{"formula": "GeMnO₆Te", "sg": "P321", "xc": "r2SCAN+U+rVV10", "ρ [g cm⁻³]": 5.99, "ΔE vs. competing phases [meV atom⁻¹]": 5}
{"formula": "β-GeSe₂", "xc": "r2SCAN+rVV10", "ρ [g cm⁻³]": 4.34, "E_coh per atom [eV per atom]": 3.45, "lab value": "density = 4.39 g/cm³ (layered, α-GeS2 type); GeSe2 (phase not stated): cohesive energy = 3.14 eV per atom (heats of formation)"}